Simulation summary

## monoclinic HfO2 (P21/c), Sc on Hf's site next to interstitial Cu, charge -1, spin 1/2, about C1 symmetry, nucleus: Cu with 3 O at 1.94 to 2.27 Å, 1 Sc at 2.58 Å and 3 Hf at 2.58 to 2.75 Å, part of the defect and with the most spin
PBEsol on HSE06 geometries results
remark: this charge is never the stable one
∫(ρ↑ − ρ↓) dV over the atom's Voronoi cell: 0.251 electrons

## 3C-SiC (F-43m, No. 216), carbon–oxygen complex (C<sub>Si</sub>–O<sub>C</sub>), 3C polytype, charge +1, spin 1/2, about C3v symmetry, nucleus: Si with 4 C at 1.87 to 1.94 Å, 3.05 Å from the atom with the most spin, mean of 6 alike
r2SCAN on HSE06 geometries results
∫(ρ↑ − ρ↓) dV over the atom's Voronoi cell: 0.019 electrons